Q: What does r2SCAN meta-GGA give for tetragonal AgAlSiTe₄ [No. 82]?
A: The ΔEf is -0.30 eV atom⁻¹.